Calculations on the PdMoTi2(102) surface (P4/mmm, tetragonal) with r2SCAN+rVV10 yield a surface formation energy of 2.5 J/m². Calculations on the GaFe7(111) surface (P4/mmm, tetragonal) with DFT (r2SCAN) yield a surface formation energy of 2.3 J/m².